Computed values

Within ωB97M-V//ωB97X-D3(BJ), the gas-phase dissociation IrF(CO) → IrF + CO (remark: not checked against measurements; includes a large, rough spin-orbit shift) is found to have a bond dissociation energy at 0 K of 2.55 eV.
the gas-phase dissociation TaOF → TaO + F was studied in CCSD(T)//ωB97X-D3(BJ) (remark: not checked against measurements), where its bond dissociation energy at 0 K equals 5.84 eV.
Within r2SCAN-D4//ωB97X-D3(BJ), the gas-phase dissociation AlMe(nBu) → AlMe + nBu (remark: not checked against measurements) is found to have a bond dissociation energy at 0 K of 1.79 eV.
MoF(OH) → MoF + OH (gas phase) was studied in ωB97M-V//ωB97X-D3(BJ) (remark: not checked against measurements), where its bond dissociation energy at 0 K equals 4.17 eV.